{"compound": "bromine monofluoride (BrF)", "space_group": "Cmc2_1", "method": "r2SCAN+rVV10", "cell volume per atom [Å³ per atom]": 22}